Computed values

Task: estimate the PET-OMat-S (machine-learned potential) result for Ag₄TeO₄S in P2₁3, No. 198 (at 5 GPa).
Answer: cell volume per atom 16 Å3/atom

Task: estimate the r2SCAN+D3(BJ) result for In3GaS4 in Cm.
Answer: cell volume per atom 25 Å3/atom

Q: What does DFT-PBEsol give for SrPdP₂O₆ in R3, No. 146?
A: The average electron effective mass is 0.65 m0.

Q: What does LDA+U give for CuCoP₂O₇ in C2, No. 5 (at 4 GPa)?
A: The largest local magnetic moment (spin contribution) is 2.726 μ_B.

Task: estimate the PET-OMat-S (machine-learned potential) result for ordered Ta₀.₆Nb₀.₄C in Immm, No. 71 (remark: without LO-TO splitting).
Answer: highest Γ-point phonon frequency 610 cm^-1

Task: estimate the DFT (r2SCAN) result for Ta₂Mn₃Au in P6₃/mmc, No. 194.
Answer: second-order elastic constant C33 384.0 GPa, second-order elastic constant C44 88.69 GPa, Poisson's ratio (Voigt–Reuss–Hill average) 0.324, longitudinal wave speed cL in a polycrystal 5.247 km s⁻¹, isotropic aggregate VS 2.675 km s⁻¹ and θD^el 371.0 K

Task: estimate the r2SCAN+rVV10 result for Ge3Sc2Se3Te3 in R3m (+3.6% biaxial strain in the (0001) plane, other dimensions held).
Answer: density of states within about 0.4 eV of the Fermi energy 0.259 states/eV per atom, energy relative to the unstrained structure 22.32 meV atom⁻¹ and average in-plane normal stress (+ tensile, − compressive) 3.539 GPa

Q: What does MEAM (force field) give for MnFe₂Ni in P4/mmm, No. 123?
A: The frequency of the lowest Γ-point optical mode (negative values denote imaginary frequencies) is 126.8 cm^-1.

Task: estimate the vdW-DF2 result for MnFe₃PtNi₃ in Imm2, No. 44 (+1% biaxial strain in the (001) plane).
Answer: density of states within about 0.2 eV of the Fermi energy 1.086 states/eV per atom, spin polarization near the Fermi level -26.99 % and largest local magnetic moment (spin contribution) 3.051 μ_B

Task: estimate the DFT (r2SCAN) result for Ca₂Pt₂Al in Immm, No. 71 (+1.5% uniaxial strain along [001], other dimensions held).
Answer: density of states within about 0.2 eV of the Fermi energy 0.383 states/eV per atom, energy relative to the unstrained structure 1.601 meV atom⁻¹ and axial stress under uniaxial loading (tensile positive) 1.608 GPa

Task: estimate the DFT-PBEsol result for Fe2Ni12InGa in I4/mmm.
Answer: density 9.310 g/cc, mean nearest-neighbour distance 2.462 Å, unit-cell parameter a 5.034 Å, c-axis lattice parameter 14.08 Å and mean bond length between the In site and its 12 nearest neighbours 2.565 Å

Q: What does DFT (r2SCAN) give for Ba₂YBiO₂Te₃ in Cm, No. 8 (remark: doubtful)?
A: The average electron effective mass is 1.15 m0.

Task: estimate the rSCAN result for KNaMnH₆ in F4̄3m, No. 216.
Answer: average electron effective mass 1.93 m0

Task: estimate the PET-OMat-S (machine-learned potential) result for Ta₄ReWMnV in Pmm2, No. 25.
Answer: G_Hill 86.35 GPa, aggregate Young's modulus Y (VRH) 230.1 GPa, Poisson's ratio (Voigt–Reuss–Hill average) 0.332, longitudinal wave speed cL in a polycrystal 4.700 km s⁻¹, isotropic aggregate VS 2.355 km s⁻¹ and θD^el 312.1 K

Task: estimate the DFT-PBEsol result for MnSe in P6₃/mmc, No. 194 (remark: doubtful).
Answer: density 6.293 g/cc, mean nearest-neighbour distance 2.605 Å, c-axis lattice parameter 6.035 Å and mean bond length between the Se site and its 6 nearest neighbours 2.605 Å
Experimentally, it has a = 3.87, c = 6.3 Å (NiAs type, powder, 4.2 K, neutron diffraction). Experimentally, MnSe (cubic, Fm-3m) has a density of 5.59 g/cm³ (288 K).

Task: estimate the HISS result for CsMnBr₃ in P6₃/mmc, No. 194 (remark: not the ground state).
Answer: total magnetic moment per atom 1.0 Bohr magnetons per atom

Q: What does hybrid DFT (HSE06) give for Sr4Ga6O12S in I-43m (+2.25% biaxial strain in the (001) plane)?
A: The theoretical direct band gap is 3.650 eV.

Task: estimate the WC result for SnAu₂GeP₄ in I4̄2m, No. 121.
Answer: density of states within about 0.2 eV of the Fermi energy 0.378 states/eV per atom

Q: What does DFT-PBEsol give for In₅Ga₂PSb₆ in R3m, No. 160 (+2% biaxial strain in the (0001) plane)?
A: The theoretical bandgap is 0.0 eV.

Task: estimate the DFT (r2SCAN) result for orthorhombic PdGe (-3.6% biaxial strain in the (001) plane, other dimensions held).
Answer: mean nearest-neighbour distance 2.451 Å, shortest Pd nearest-neighbour distance 2.451 Å and distance from palladium to the furthest atom in its first coordination sphere 2.918 Å

Task: estimate the HISS result for FeMnCo2Ni8 in P-31m.
Answer: total magnetic moment per atom 1.4 Bohr magnetons per atom

Task: estimate the DFT-PBEsol result for RePd₅ in Cmmm, No. 65 (-1.2% biaxial strain in the (001) plane).
Answer: density of states within about 0.2 eV of the Fermi energy 0.934 states/eV per atom, energy relative to the unstrained structure 4.307 meV atom⁻¹ and average in-plane normal stress (+ tensile, − compressive) -3.995 GPa

Task: estimate the DFT-PBEsol result for Sr₂Co₂GeSi in P4mm, No. 99.
Answer: ΔHf -0.5 eV/atom

Task: estimate the vdW-DF2 result for C18H12ClN3O3 in P-1.
Answer: theoretical bandgap 2.1 eV